Simulation summary

- rhombohedral aluminium arsenite (AlAsO3) [No. 148]: derived from diffusion Monte Carlo on cohesion (with LDA's fixed nodes) and from the RPA on formation and cohesion (on r2SCAN's orbitals) amount by which the random phase approximation underestimates the cohesive energy 0.23 eV atom⁻¹
- chalcopyrite magnesium silicon diphosphide: derived from diffusion Monte Carlo on cohesion (with LDA's fixed nodes) and from the RPA on formation and cohesion (on r2SCAN's orbitals) amount by which the random phase approximation underestimates the cohesive energy 0.08 eV atom⁻¹
- monoclinic Li2CaI4 (lithium calcium iodide) [No. 12]: derived from diffusion Monte Carlo on cohesion (with LDA's fixed nodes) and from the RPA on formation and cohesion (on r2SCAN's orbitals) amount by which the random phase approximation underestimates the cohesive energy 0.21 eV atom⁻¹
- orthorhombic SiNF [No. 31]: derived from diffusion Monte Carlo on cohesion (with LDA's fixed nodes) and from the RPA on formation and cohesion (on r2SCAN's orbitals) amount by which the random phase approximation underestimates the cohesive energy 0.25 eV atom⁻¹
- LiB6C [Amm2]: derived from diffusion Monte Carlo on cohesion (with LDA's fixed nodes) and from the RPA on formation and cohesion (on r2SCAN's orbitals) amount by which the random phase approximation underestimates the cohesive energy 0.40 eV atom⁻¹
- monoclinic Li4O3H3Br [No. 11]: derived from diffusion Monte Carlo on cohesion (with LDA's fixed nodes) and from the RPA on formation and cohesion (on r2SCAN's orbitals) amount by which the random phase approximation underestimates the cohesive energy 0.23 eV atom⁻¹
- monoclinic sodium orthothioborate (Na3BS3) [No. 15]: derived from diffusion Monte Carlo on cohesion (with LDA's fixed nodes) and from the RPA on formation and cohesion (on r2SCAN's orbitals) amount by which the random phase approximation underestimates the cohesive energy 0.14 eV atom⁻¹
- trigonal SrAs2O6 [No. 162]: derived from diffusion Monte Carlo on cohesion (with LDA's fixed nodes) and from the RPA on formation and cohesion (on r2SCAN's orbitals) amount by which the random phase approximation underestimates the cohesive energy 0.20 eV atom⁻¹
- tetragonal NaAlS2 (sodium aluminum sulfide) [No. 122]: derived from diffusion Monte Carlo on cohesion (with LDA's fixed nodes) and from the RPA on formation and cohesion (on r2SCAN's orbitals) amount by which the random phase approximation underestimates the cohesive energy 0.17 eV atom⁻¹
- cubic aluminium antimonide: derived from diffusion Monte Carlo on cohesion (with LDA's fixed nodes) and from the RPA on formation and cohesion (on r2SCAN's orbitals) amount by which the random phase approximation underestimates the cohesive energy 0.05 eV atom⁻¹
- orthorhombic SrCaMgAs2 (strontium calcium magnesium arsenide) [No. 36]: derived from diffusion Monte Carlo on cohesion (with LDA's fixed nodes) and from the RPA on formation and cohesion (on r2SCAN's orbitals) amount by which the random phase approximation underestimates the cohesive energy 0.16 eV atom⁻¹
- tetragonal Ba5Sb3H [No. 140]: derived from diffusion Monte Carlo on cohesion (with LDA's fixed nodes) and from the RPA on formation and cohesion (on r2SCAN's orbitals) amount by which the random phase approximation underestimates the cohesive energy -0.01 eV atom⁻¹
- Na2BaMg(PO4)2 [P-3]: derived from diffusion Monte Carlo on cohesion (with LDA's fixed nodes) and from the RPA on formation and cohesion (on r2SCAN's orbitals) amount by which the random phase approximation underestimates the cohesive energy 0.26 eV atom⁻¹
- tetragonal Ca2Ba2As2O [No. 139]: derived from diffusion Monte Carlo on cohesion (with LDA's fixed nodes) and from the RPA on formation and cohesion (on r2SCAN's orbitals) amount by which the random phase approximation underestimates the cohesive energy 0.19 eV atom⁻¹
- monoclinic C6H14N4 [No. 14]: derived from diffusion Monte Carlo on cohesion (with LDA's fixed nodes) and from the RPA on formation and cohesion (on r2SCAN's orbitals) amount by which the random phase approximation underestimates the cohesive energy 0.23 eV atom⁻¹
- wurtzite lithium chloride: derived from diffusion Monte Carlo on cohesion (with LDA's fixed nodes) and from the RPA on formation and cohesion (on r2SCAN's orbitals) amount by which the random phase approximation underestimates the cohesive energy 0.21 eV atom⁻¹
- SiSeS [P21/c]: derived from diffusion Monte Carlo on cohesion (with LDA's fixed nodes) and from the RPA on formation and cohesion (on r2SCAN's orbitals) amount by which the random phase approximation underestimates the cohesive energy 0.20 eV atom⁻¹
- rhombohedral Mg3Al2Se6 (magnesium aluminum selenide) [No. 146]: derived from diffusion Monte Carlo on cohesion (with LDA's fixed nodes) and from the RPA on formation and cohesion (on r2SCAN's orbitals) amount by which the random phase approximation underestimates the cohesive energy 0.20 eV atom⁻¹
- AlVO4-type AlPO4 [P-1]: derived from diffusion Monte Carlo on cohesion (with LDA's fixed nodes) and from the RPA on formation and cohesion (on r2SCAN's orbitals) amount by which the random phase approximation underestimates the cohesive energy 0.33 eV atom⁻¹
- urea (CH4ON2) [P-421m]: derived from diffusion Monte Carlo on cohesion (with LDA's fixed nodes) and from the RPA on formation and cohesion (on r2SCAN's orbitals) amount by which the random phase approximation underestimates the cohesive energy 0.22 eV atom⁻¹
- orthorhombic trimagnesium diborate (Mg3(BO3)2) [No. 58]: derived from diffusion Monte Carlo on cohesion (with LDA's fixed nodes) and from the RPA on formation and cohesion (on r2SCAN's orbitals) amount by which the random phase approximation underestimates the cohesive energy 0.29 eV atom⁻¹
- BaSeF [C2/m]: derived from diffusion Monte Carlo on cohesion (with LDA's fixed nodes) and from the RPA on formation and cohesion (on r2SCAN's orbitals) amount by which the random phase approximation underestimates the cohesive energy 0.22 eV atom⁻¹
- cubic Ca3SbN [No. 221]: derived from diffusion Monte Carlo on cohesion (with LDA's fixed nodes) and from the RPA on formation and cohesion (on r2SCAN's orbitals) amount by which the random phase approximation underestimates the cohesive energy 0.16 eV atom⁻¹
- Sr(SCN)2 [C2/c]: derived from diffusion Monte Carlo on cohesion (with LDA's fixed nodes) and from the RPA on formation and cohesion (on r2SCAN's orbitals) amount by which the random phase approximation underestimates the cohesive energy 0.24 eV atom⁻¹